Simulation summary

## ordered Cd0.25Hg0.5Zn0.25S (space group #38)
DFT (PBEsol) results
bulk elastic modulus: 64 GPa

## TaRuN2 (space group Pmma)
DFT (PBEsol) results
bulk elastic modulus: 345 GPa